Simulation summary

With vdW-DF3-opt1, we obtain for the (0 1 0) surface of MnP-type IrSi (film 4.9 angstroms in thickness) a theoretical energy band gap of 0.00 eV.
Calculations on the (1 1 0) surface of CuAsTe3 (space group No. 36) (film 12.4 angstroms in thickness) with HSE06 yield a theoretical energy band gap of 0.54 eV.
With HSE06, we obtain for the (1 0 0) surface of ScZrS (space group No. 129) (film 3.6 angstroms in thickness) a theoretical energy band gap of 0.00 eV.
Calculations on the (0 1 0) surface of Y3Cu4Zn2 (space group No. 12) (film 8.5 angstroms in thickness) with HSE06 yield a theoretical energy band gap of 0.00 eV.
With HSE06+D3, we obtain for a sheet of MgCdI4 (space group P2/m) (2 layers) a theoretical energy band gap of 3.17 eV.
With HSE06, we obtain for the (100) surface of Ba2Sc2Sb2P (space group I4/mmm) (4.9 Å film) a theoretical energy band gap of 0.00 eV.
With BEEF-vdW, we obtain for CuHg2BSe4 (space group No. 5) a theoretical energy band gap of 0.00 eV.
Calculations on a (0001) film of TiZn3 (about 8 Å thick, with Pt for the outermost Zn) with PBEsol yield a theoretical energy band gap of 0.00 eV.